DFT results

Pd$_{4}$CuAg$_{3}$ (I4/mmm, no. 139) / r2SCAN meta-GGA / imaginary part of the dielectric constant due to interband transitions at 3 eV: 9.6 / imaginary part of the dielectric constant due to interband transitions at 5 eV: 4.6
ZrAg4Zn5 (P4/mmm) / r2SCAN meta-GGA / imaginary part of the dielectric constant due to interband transitions at 3 eV: 12 / imaginary part of the dielectric constant due to interband transitions at 5 eV: 5.1
WPd$_{14}$Cu (P4/mmm, no. 123) / r2SCAN meta-GGA / imaginary part of the dielectric constant due to interband transitions at 0.5 eV: 108 / imaginary part of the dielectric constant due to interband transitions at 0.75 eV: 87 / imaginary part of the dielectric constant due to interband transitions at 1 eV: 72 / imaginary part of the dielectric constant due to interband transitions at 1.25 eV: 59 / imaginary part of the dielectric constant due to interband transitions at 1.5 eV: 42 / imaginary part of the dielectric constant due to interband transitions at 2 eV: 24
Ta3V3Rh2 (R32) / r2SCAN meta-GGA / imaginary part of the dielectric constant due to interband transitions at 3 eV: 14 / imaginary part of the dielectric constant due to interband transitions at 5 eV: 13
La$_{6}$PTe$_{3}$S$_{2}$ (C2/m, no. 12) / r²SCAN+rVV10 / imaginary part of the dielectric constant due to interband transitions at 3 eV: 4.9 / imaginary part of the dielectric constant due to interband transitions at 5 eV: 8.1
Mg$_{5}$RhAu$_{2}$In$_{2}$ (P4/mbm, no. 127) / r2SCAN meta-GGA / imaginary part of the dielectric constant due to interband transitions at 0.5 eV: 142 / imaginary part of the dielectric constant due to interband transitions at 0.75 eV: 75 / imaginary part of the dielectric constant due to interband transitions at 1 eV: 47 / imaginary part of the dielectric constant due to interband transitions at 1.25 eV: 28 / imaginary part of the dielectric constant due to interband transitions at 1.5 eV: 21 / imaginary part of the dielectric constant due to interband transitions at 2 eV: 17
YNiGe3 (Cmmm) / r2SCAN meta-GGA / imaginary part of the dielectric constant due to interband transitions at 3 eV: 15 / imaginary part of the dielectric constant due to interband transitions at 5 eV: 11
RhTe5 (Cmmm) / r²SCAN+rVV10 / imaginary part of the dielectric constant due to interband transitions at 0.5 eV: 31 / imaginary part of the dielectric constant due to interband transitions at 0.75 eV: 71 / imaginary part of the dielectric constant due to interband transitions at 1 eV: 49 / imaginary part of the dielectric constant due to interband transitions at 1.25 eV: 51 / imaginary part of the dielectric constant due to interband transitions at 1.5 eV: 31 / imaginary part of the dielectric constant due to interband transitions at 2 eV: 20
PdPtZn (I4mm, no. 107) / r2SCAN meta-GGA / imaginary part of the dielectric constant due to interband transitions at 3 eV: 9.2 / imaginary part of the dielectric constant due to interband transitions at 5 eV: 5.7
ZrZnGa (P6$_{3}$/mmc, no. 194) / r2SCAN meta-GGA / imaginary part of the dielectric constant due to interband transitions at 3 eV: 15 / imaginary part of the dielectric constant due to interband transitions at 5 eV: 13
CaMg$_{2}$Cu$_{2}$Si$_{2}$ (R-3m, no. 166) / r2SCAN meta-GGA / imaginary part of the dielectric constant due to interband transitions at 3 eV: 19 / imaginary part of the dielectric constant due to interband transitions at 5 eV: 7.0
Sc$_{12}$Co$_{6}$Bi (Im-3, no. 204) / r2SCAN meta-GGA / imaginary part of the dielectric constant due to interband transitions at 0.5 eV: 48 / imaginary part of the dielectric constant due to interband transitions at 0.75 eV: 28 / imaginary part of the dielectric constant due to interband transitions at 1 eV: 22 / imaginary part of the dielectric constant due to interband transitions at 1.25 eV: 23 / imaginary part of the dielectric constant due to interband transitions at 1.5 eV: 22 / imaginary part of the dielectric constant due to interband transitions at 2 eV: 24
SrRh$_{2}$Sb$_{2}$ (I4/mmm, no. 139) / r2SCAN meta-GGA / imaginary part of the dielectric constant due to interband transitions at 0.5 eV: 45 / imaginary part of the dielectric constant due to interband transitions at 0.75 eV: 29 / imaginary part of the dielectric constant due to interband transitions at 1 eV: 16 / imaginary part of the dielectric constant due to interband transitions at 1.25 eV: 14 / imaginary part of the dielectric constant due to interband transitions at 1.5 eV: 14 / imaginary part of the dielectric constant due to interband transitions at 2 eV: 14
BiCu3Cr4O12 (Im-3) / r²SCAN+U / imaginary part of the dielectric constant due to interband transitions at 0.5 eV: 14 / imaginary part of the dielectric constant due to interband transitions at 0.75 eV: 5.7 / imaginary part of the dielectric constant due to interband transitions at 1 eV: 4.6 / imaginary part of the dielectric constant due to interband transitions at 1.25 eV: 3.9 / imaginary part of the dielectric constant due to interband transitions at 1.5 eV: 2.2 / imaginary part of the dielectric constant due to interband transitions at 2 eV: 1.7
Cu$_{15}$ZnAl$_{4}$ (P4/mmm, no. 123) / r2SCAN meta-GGA / imaginary part of the dielectric constant due to interband transitions at 3 eV: 12 / imaginary part of the dielectric constant due to interband transitions at 5 eV: 6.5
YPtAl$_{2}$ (Cmcm, no. 63) / r2SCAN meta-GGA / imaginary part of the dielectric constant due to interband transitions at 3 eV: 11 / imaginary part of the dielectric constant due to interband transitions at 5 eV: 9.4